DFT results

crystal; case; theory; remark; Fermi energy referenced to the VBM [eV]; blue shift of the absorption edge [eV]; electron optical effective mass [m_0]; Drude plasma frequency [eV]
hexagonal ZnO (P63mc) with Y substituting for 6.25% of the Zn atoms (2.6×10²¹ cm⁻³); periodic charge-neutral doping, pristine r2SCAN lattice constants, SOC not included; LAK on r²SCAN geometries; the same calculation in HSE06 missed its lab check; 3.182; 1.946; 0.579; 2.51